Calculated properties

gas-phase oxidative addition CuCp + H2O → CuHCp(OH)
functional: ωB97X-D3(BJ)
Hirshfeld partial charge on the Cu atom of the first reactant: 0.42 e
reacting O-H bond distance in reactant 2: 0.96 Å
O–H Mayer bond order in the second reactant (reacting bond): 1.00
Hirshfeld charge on O in the second reactant: -0.33 e